Simulation summary

Zr2Nb3Fe (R-3m)
functional: DFT-HSE06
electronic density of states near the Fermi level (within about 0.4 eV): 0.621 states/eV per atom
Voigt–Reuss–Hill shear modulus: 62.62 GPa
E_VRH: 166.4 GPa
elastic stiffness coefficient c11: 248.3 GPa
elastic stiffness coefficient c12: 119.0 GPa
elastic stiffness coefficient c13: 118.2 GPa

In2Pd4LaMg (11-20) surface (R-3m, No. 166), 11.3 Å thick film
functional: DFT (LDA)
calculated Eg: 0.00 eV

AgNa2SbCl6 (R3, No. 146), neutral O interstitial, 40-atom host supercell
functional: HSEsol+SOC
remark: doubtful: the step to a band edge, which was taken from another method's bands, may not hold here
calculated widest band gap in the vicinity of the Fermi level: 3.196 eV
calculated ε(lowest unoccupied) − ε(highest occupied): 3.196 eV

AgPd6Mn2 (100) surface (C2/m, No. 12), 8.2 Å thick film
functional: r2SCAN+rVV10
remark: not the ground state
vacuum work function: 4.43 eV

cubic antiperovskite Ca3GeO (Pm-3m, No. 221), Se at the O position, 1 out of 8
functional: OFR2
remark: doubtful: it includes the strain energy of another functional's geometry
ΔE_sub: 5.11 eV

Ta2S3 (110) surface (P2_1/m, No. 11), 11.4 Å thick film
functional: HSE03
remark: doubtful: this k-mesh is coarse for a metal
E_vac − E_CBM: 3.30 eV

Rh2As2TeSe (P2_1, No. 4)
functional: DFT-PBEsol
volume: 18.4 Å3/atom

GaSb (gallium antimonide) (I-4m2, No. 119), (100) surface plane, 10.9 Å thick film
functional: DFT-r2SCAN
surface energy: 0.32 J/m2

β-zinc molybdate, Si at the Zn position, 1 out of 4
functional: DFT-PBEsol
remark: doubtful: two programs disagree under PBEsol
highest spin magnetic moment among all atomic sites: 0.366 μB

HfSTe (Pm, No. 6), 2D slab, thickness 1 layer
functional: HSE06+D3(BJ)
remark: doubtful: the cells may differ in a second way, such as a distortion that only some of them made, so their differences needn't come from the stated change
calculated direct gap Eg,dir: 0.914 eV

ZnSnS2 (Cm, No. 8), 2D slab, 2 layers thick
functional: r2SCAN+D3(BJ)-ATM+SOC
calculated direct gap Eg,dir: 2.546 eV

Al3PtIrMo3 (P3, No. 143)
functional: DFT-HSE06
electronic density of states near the Fermi level (within about 0.4 eV): 0.526 states/eV per atom

Hf5C4N (100) surface (C2/m, No. 12), 14.1 Å thick film
functional: WC
electronic density of states near the Fermi level (within about 0.2 eV): 0.325 states/eV per atom

NiFe3 (0001) surface (R-3m, No. 166), 4.0 Å thick film
functional: DFT-r2SCAN
average nearest-neighbor distance: 2.323 Å
film thickness (nucleus to nucleus): 3.191 Å
shortest nearest-neighbor distance: 2.282 Å

ZrGaSe (P4/nmm)
functional: DFT-PBEsol
volume: 18.7 Å3/atom

HfScGe4 (Amm2, No. 38)
functional: PET-OMat-S (machine-learned potential)
formation enthalpy: -0.53 eV/atom

Mg2BaSb2 (C2/c, No. 15), neutral antisite Mg on the Sb sublattice, 40-atom host supercell
functional: DFT-HSE06
calculated widest band gap in the vicinity of the Fermi level: 0.506 eV
calculated ε(lowest unoccupied) − ε(highest occupied): 0.506 eV
net spin magnetisation per cell: 1 μB
highest spin magnetic moment among all atomic sites: 0.052 μB

Ga2AuPdSr (Cmme, No. 67), neutral vacant Pd site, 30-atom host supercell
functional: r2SCAN+D3(BJ)+SOC
electronic density of states near the Fermi level (within about 0.4 eV): 0.432 states/eV per atom

Bi2C3N6 (R-3c)
functional: DFT (LDA)
remark: doubtful: it includes the strain energy of another functional's geometry
formation enthalpy: 0.12 eV/atom

Al2Ga2NP3 (11-20) surface (P3m1, No. 156), 5.5 Å thick film
functional: SevenNet-l3i5+D3(BJ) (machine-learned potential)
surface energy: 0.81 J/m2

In2GaN3 (Cc), neutral Li interstitial, 36-atom cell, from the pure elements
functional: MACE-MPA-0 (machine-learned potential)
E_form: 0.49 eV

NiSi (nickel monosilicide) (Pmmn, No. 59), Co at the Ni position, 1 out of 16
functional: PET-OMat-S (machine-learned potential)
ΔE_sub: -0.10 eV

CoPtZn2 (Fm-3m), Cu substituting for Zn, 1 in 16
functional: DFT-r2SCAN
remark: doubtful
spin polarisation near the Fermi level: -32.21 %
net spin magnetisation per cell: 12.13 μB
highest spin magnetic moment among all atomic sites: 1.712 μB

TaZr2Si2 (P4/mbm, No. 127), Bi at the Si position, 25% Bi doping
functional: DFT-PBEsol
remark: doubtful: the average over energy may be far from the value at the Fermi level itself, and can even change the other way
electronic density of states near the Fermi level (within about 0.4 eV): 0.447 states/eV per atom

Cu2LaMgSi2 (C2/m, No. 12), neutral antisite Mg on the Si sublattice, 24-atom supercell, elemental reference states
functional: DFT-r2SCAN
E_form: 1.45 eV

Ag2PbBr4 (C2/m), (110) surface, 12.7 Å film
functional: HSE03
calculated direct gap Eg,dir: 3.452 eV

Co5MoWNb (Amm2, No. 38), neutral vacant W site, 32-atom supercell, elemental reference states
functional: DFT-r2SCAN
remark: doubtful
E_form: 2.51 eV

WO2Cl2 (tungsten(VI) dichloride dioxide) (Cc, No. 9), 2D slab, 3 layers thick
functional: r2SCAN+rVV10
cleavage energy: 0.19 J/m2

RhZr2Mg (P4mm, No. 99), neutral vacant Mg site, 32-atom host supercell
functional: DFT-r2SCAN
electronic density of states near the Fermi level (within about 0.4 eV): 0.614 states/eV per atom

Y2RuAgC (P4/mmm), Pt substituting for Ag, 1 in 6
functional: GAM
electronic density of states near the Fermi level (within about 0.4 eV): 0.530 states/eV per atom

Al7Rh2Cu2 (C2/m, No. 12)
functional: MS-PBEl
remark: doubtful: it includes the strain energy of another functional's geometry
formation enthalpy: -0.55 eV/atom

Nb2W2CN3 (P3m1), Ti substituting for Nb (site 1 of 4), 8.33% Ti
functional: DFT-HSE06
electronic density of states near the Fermi level (within about 0.4 eV): 0.193 states/eV per atom